AuCd-type PtMo was studied in rVV10, where its enthalpy of formation equals -0.30 eV/atom.